DFT results

At the HSE06@PBE level, wurtzite GaN (P6_3mc, no. 186) (biaxial ε∥ = +2.4%, (11-20) plane) shows a theoretical smallest valence-to-conduction band gap at the same k-point of 2.734 eV. Measurements on unstrained GaN (2H, P63mc) find a band gap of 3.4 eV.